First-principles data

amorphous HfO2 with 6.7 OH per nm², reaction O-[C3H9Si]* + ZrCp(NMe2)3 → O-Zr(C5H5)(NMe2)2* + [C3H9Si]NMe2 (ZrCp(NMe2)3 = (cyclopentadienyl)tris(dimethylamido)zirconium) at a full inhibitor layer of (dimethylamino)trimethylsilane (bound by SiMe3(NMe2) + H* → SiC3H9* + C2H7N; 2.5 per nm²), less one molecule per cell,, 1.19 nm² cell by ωB97M-V//r2SCAN+rVV10 (remark: not checked against measurements; from a constrained structure, not a true saddle; one patch of a glass that a learned potential made) => E_TS relative to the separated reactants 0.46 eV, activation barrier from the adsorbed state 1.75 eV